{"compound": "TaAu5", "space_group": "Amm2", "system": "neutral Au vacancy (site 2 of 5), 36-atom cell", "method": "r²SCAN+rVV10", "near-Fermi-level density of states (DOS, window half-width ≈ 0.4 eV) [states/eV per atom]": 0.486}
{"compound": "Ca2MgTl4Al2", "space_group": "No. 12", "method": "r²SCAN+rVV10", "near-Fermi-level density of states (DOS, window half-width ≈ 0.4 eV) [states/eV per atom]": 0.380}
{"compound": "Ba2ScTiO6", "space_group": "No. 225", "system": "neutral O monovacancy (V_O), periodic cell with 30 atoms", "method": "HSE06 hybrid DFT", "near-Fermi-level density of states (DOS, window half-width ≈ 0.4 eV) [states/eV per atom]": 0.207, "degree of spin polarisation around E_F [%]": -55.92, "net spin magnetisation per cell [μ_B]": 1, "largest atomic spin magnetic moment [μ_B]": 0.141}
{"compound": "Ca2IrRhGe4", "space_group": "No. 38", "system": "Zn-on-Ge substitution (Zn_Ge) (next to 1 Ge, 2 Ir and 1 Rh), 1/16 substitution", "method": "HSE06 hybrid DFT", "near-Fermi-level density of states (DOS, window half-width ≈ 0.4 eV) [states/eV per atom]": 0.316}